Computed values

Q: What does Meep, on r²SCAN with the gap of G0W0 from r²SCAN give for Ag2Se4SiSr (space group #23) (gap: G0W0, wavelength: 248, period: 100, width: 30, height: 150)?
A: The extinction ratio of the wire grid at 248 nm is 42.5 dB and the wire-grid transmission for the passed polarisation at 248 nm is 37 %.